First-principles data

ordered In0.5Ga0.5S (space group R3m, rhombohedral), Cd at the In position, 1 in 7 by LDA (remark: doubtful: it includes the strain energy of another functional's geometry) → substitution energy E_sub 0.98 eV
Mg5Ge (space group R32, rhombohedral), Zn at the Mg position (next to 3 Ge and 9 Mg), 1 in 20 by PBE (remark: doubtful) → substitution energy E_sub -0.07 eV
CuPt-ordered InAlP2 (space group R3m), Ge substituting for P (next to 3 Al and 1 In), 1 in 14 by PBE (remark: doubtful: it includes the strain energy of another functional's geometry) → substitution energy E_sub 1.92 eV
dhcp aluminium, substitutional Pb (site 1 of 2), under +2% of biaxial strain in the (0001) plane, 1 in 36 by PBE (remark: doubtful: it includes the strain energy of another functional's geometry) → substitution energy E_sub 1.51 eV
BiSbSeTe2 (space group Cm, monoclinic), I at the Se position (3-fold site), 1 in 6 by r²SCAN+D3(BJ) (remark: doubtful) → substitution energy E_sub 0.02 eV
silver tetrathioarsenate (space group P-43m, cubic), Bi at the As position, 1 in 4 by PBE → substitution energy E_sub 0.11 eV
ordered Ge0.0625Si0.9375 (space group Cm, monoclinic), Al at the Si position (site 3 of 15), 1 in 45 by PBEsol (remark: doubtful) → substitution energy E_sub 0.62 eV
MgC2 (space group I4/mmm), P substituting for C, 1 in 16 by PET-OMat-S (machine-learned potential) → substitution energy E_sub 1.29 eV
InSc3YN5 (space group I4mm, tetragonal), C at the N position (next to 2 Sc and 4 Y), 1 in 25 by PBEsol → substitution energy E_sub 4.21 eV
BiIn2Au3Pd6 (space group Fmmm, orthorhombic), Mg at the Au position (next to 4 Bi and 8 Pd), 1 in 6 by SevenNet-l3i5 (machine-learned potential) → substitution energy E_sub -0.84 eV
SnZrSe4, In at the Sn position in a sheet, 1 in 6 by r2SCAN → substitution energy E_sub 0.09 eV
SnNiCuAg (space group F-43m, cubic), Al at the Sn position, 1 in 8 by PBEsol → substitution energy E_sub -0.43 eV
Hf3SSe4Te (space group P3m1, trigonal), Br at the Te position, 1 in 4 by PBE+D3(BJ) → substitution energy E_sub -0.95 eV
1T-vanadium(IV) sulfide, P at the S position, 1 in 18 by SevenNet-0 (machine-learned potential) (remark: doubtful: it includes the strain energy of another functional's geometry) → substitution energy E_sub 0.63 eV
dimagnesium silicate (space group P-3m1, trigonal), N at the O position (site 1 of 2), 1 in 24 by PBEsol → substitution energy E_sub 5.84 eV
pyrite-type gold diantimonide, Cu at the Au position, 1 in 8 by r2SCAN → substitution energy E_sub 0.46 eV